According to PBEsol+DMFT, VTiNbS6 (R3, rhombohedral) has a largest lasting moment of a d shell in the paramagnet of 0.953 μB, a largest instantaneous moment of a d shell of 1.968 μB and a mass enhancement of the quasiparticles of 1.665.
According to PBEsol+DMFT, Fe2Ir5Si (Pbam, orthorhombic) (remark: not the ground state) has a largest lasting moment of a d shell in the paramagnet of 2.417 μB and a largest instantaneous moment of a d shell of 2.718 μB.
At the PBEsol+DMFT level, TiWMoCo (Imm2, orthorhombic) (+1% uniaxial strain along [010], other dimensions held) shows a largest lasting moment of a d shell in the paramagnet of 0.496 μB, a largest instantaneous moment of a d shell of 1.731 μB and a mass enhancement of the quasiparticles of 1.438.
At the PBEsol+DMFT level, VTiMoS6 (P3m1, trigonal) shows a largest lasting moment of a d shell in the paramagnet of 0.516 μB, a largest instantaneous moment of a d shell of 1.823 μB and a mass enhancement of the quasiparticles of 1.478.
According to PBEsol+DMFT, VW8 (I4/mmm, tetragonal) has a largest lasting moment of a d shell in the paramagnet of 0.081 μB, a largest instantaneous moment of a d shell of 1.771 μB and a mass enhancement of the quasiparticles of 1.034.
At the PBEsol+DMFT level, low-temperature orthorhombic lanthanum cuprate shows a largest lasting moment of a d shell in the paramagnet of 0.788 μB and a largest instantaneous moment of a d shell of 0.917 μB.
At the PBEsol+DMFT level, ordered Hf2.5Ti1.5W3 (Pm, monoclinic) shows a largest lasting moment of a d shell in the paramagnet of 0.322 μB, a largest instantaneous moment of a d shell of 1.653 μB and a mass enhancement of the quasiparticles of 1.079.
According to PBEsol+DMFT, PtTiMoS6 (P3m1, trigonal) has a largest lasting moment of a d shell in the paramagnet of 0.184 μB, a largest instantaneous moment of a d shell of 1.834 μB and a mass enhancement of the quasiparticles of 1.186.
According to PBEsol+DMFT, RhGa2O6 (Pnnm, orthorhombic) has a largest lasting moment of a d shell in the paramagnet of 0.581 μB, a largest instantaneous moment of a d shell of 1.596 μB and a mass enhancement of the quasiparticles of 1.369.
At the PBEsol+DMFT level, Ir2CoNiAl4 (P4mm, tetragonal) shows a largest lasting moment of a d shell in the paramagnet of 0.353 μB, a largest instantaneous moment of a d shell of 1.357 μB and a mass enhancement of the quasiparticles of 1.453.
At the PBEsol+DMFT level, MoPbO2 (P3m1) shows a largest lasting moment of a d shell in the paramagnet of 0.381 μB, a largest instantaneous moment of a d shell of 1.757 μB and a mass enhancement of the quasiparticles of 1.353.
At the PBEsol+DMFT level, TaNb2WC4 (R3m, rhombohedral) shows a largest lasting moment of a d shell in the paramagnet of 0.035 μB, a largest instantaneous moment of a d shell of 1.659 μB and a mass enhancement of the quasiparticles of 1.031.
At the PBEsol+DMFT level, Ta7Rh6 (R-3m, rhombohedral) shows a largest lasting moment of a d shell in the paramagnet of 0.055 μB, a largest instantaneous moment of a d shell of 1.261 μB and a mass enhancement of the quasiparticles of 1.029.
At the PBEsol+DMFT level, W2MoSe4Te2 (P-6m2) shows a largest lasting moment of a d shell in the paramagnet of 0.000 μB and a largest instantaneous moment of a d shell of 1.766 μB.
At the PBEsol+DMFT level, WCo5 (Cmmm, orthorhombic) shows a largest lasting moment of a d shell in the paramagnet of 0.471 μB, a largest instantaneous moment of a d shell of 1.528 μB and a mass enhancement of the quasiparticles of 1.735.
According to PBEsol+DMFT, ScV2Si4 (I4/mmm, tetragonal) (at 8 GPa) has a largest lasting moment of a d shell in the paramagnet of 0.186 μB, a largest instantaneous moment of a d shell of 1.807 μB and a mass enhancement of the quasiparticles of 1.156.
At the PBEsol+DMFT level, MnPd7 (I4/mmm, tetragonal) shows a largest lasting moment of a d shell in the paramagnet of 4.207 μB and a largest instantaneous moment of a d shell of 4.275 μB.
According to PBEsol+DMFT, triple perovskite barium nickel niobate (-2.25% uniaxial strain along [11-20], other dimensions held) has a largest lasting moment of a d shell in the paramagnet of 1.858 μB and a largest instantaneous moment of a d shell of 1.903 μB.
At the PBEsol+DMFT level, Fe2AlB2 (Cmmm, orthorhombic) (+1.8% shear strain between [100] and [001]) shows a largest lasting moment of a d shell in the paramagnet of 0.674 μB, a largest instantaneous moment of a d shell of 1.768 μB and a mass enhancement of the quasiparticles of 2.148.
At the PBEsol+DMFT level, Mn3Ni5 (Cmmm, orthorhombic) (-2% uniaxial strain along [010]) shows a largest lasting moment of a d shell in the paramagnet of 3.401 μB and a largest instantaneous moment of a d shell of 3.587 μB.
According to PBEsol+DMFT, Fe3GeO4 (I-42m, tetragonal) (at 6 GPa) (remark: not the ground state) has a largest lasting moment of a d shell in the paramagnet of 3.782 μB and a largest instantaneous moment of a d shell of 3.818 μB.
At the PBEsol+DMFT level, Fe5GaZn2 (P4/mmm, tetragonal) shows a largest lasting moment of a d shell in the paramagnet of 1.920 μB and a largest instantaneous moment of a d shell of 2.371 μB.
At the PBEsol+DMFT level, Mg2Sc3MnS8 (R-3m, rhombohedral) (at 1 GPa) shows a largest lasting moment of a d shell in the paramagnet of 3.807 μB and a largest instantaneous moment of a d shell of 3.949 μB.
According to PBEsol+DMFT, Heusler TiRu2Ga (Fm-3m) has a largest lasting moment of a d shell in the paramagnet of 0.112 μB, a largest instantaneous moment of a d shell of 1.510 μB and a mass enhancement of the quasiparticles of 1.155.
At the PBEsol+DMFT level, Hf2Ir2CoNiAl2 (P-4m2, tetragonal) (-1% uniaxial strain along [100]) shows a largest lasting moment of a d shell in the paramagnet of 0.720 μB, a largest instantaneous moment of a d shell of 1.520 μB and a mass enhancement of the quasiparticles of 1.807.
At the PBEsol+DMFT level, NiAgAl3 (Cm, monoclinic) (on the lattice of NiAgIr3) shows a largest lasting moment of a d shell in the paramagnet of 0.050 μB, a largest instantaneous moment of a d shell of 0.943 μB and a mass enhancement of the quasiparticles of 1.080.
At the PBEsol+DMFT level, TiScBr6 (R-3) (on the lattice of TiGaBr6) shows a largest lasting moment of a d shell in the paramagnet of 0.996 μB and a largest instantaneous moment of a d shell of 1.444 μB.
According to PBEsol+DMFT, Ba3V2O7 (I4/mmm, tetragonal) has a largest lasting moment of a d shell in the paramagnet of 0.572 μB, a largest instantaneous moment of a d shell of 1.595 μB and a mass enhancement of the quasiparticles of 1.836.
According to PBEsol+DMFT, Hf2Ti2Cr3N7 (R3m, rhombohedral) (at 12 GPa) has a largest lasting moment of a d shell in the paramagnet of 1.802 μB and a largest instantaneous moment of a d shell of 2.373 μB.
At the PBEsol+DMFT level, Rb2FeF5 (P4/mmm, tetragonal) shows a largest lasting moment of a d shell in the paramagnet of 4.795 μB and a largest instantaneous moment of a d shell of 4.814 μB.
According to PBEsol+DMFT, NaLiCoS2 (Cm) has a largest lasting moment of a d shell in the paramagnet of 2.797 μB and a largest instantaneous moment of a d shell of 2.838 μB.
At the PBEsol+DMFT level, NiRhAl2 (Imm2, orthorhombic) shows a largest lasting moment of a d shell in the paramagnet of 0.106 μB, a largest instantaneous moment of a d shell of 1.127 μB and a mass enhancement of the quasiparticles of 1.232.